Computed values

Q: What does r²SCAN+SOC give for C15H18N2O (P-1)?
A: The r2SCAN+SOC band gap is 3.04 eV.

Task: estimate the DFT (r2SCAN) result for GeSc2Zn16 (No. 160).
Answer: average interband dielectric loss factor ε″ over the 800–2500 nm band 49

Task: estimate the DFT (r2SCAN) result for EuFSbZn (No. 129).
Answer: bulk/shear modulus ratio 2.35, longitudinal speed of sound 3.44 km s⁻¹, transverse wave speed cT 1.79 km s⁻¹, average speed of sound 2.00 km s⁻¹, TD 215 K and minimum lattice thermal conductivity κ_min 0.51 W/(m K)

Task: estimate the DFT (r2SCAN) result for chalcopyrite CuS2Tl.
Answer: S 3p-band center vs. EF (occupied states) -3.84 eV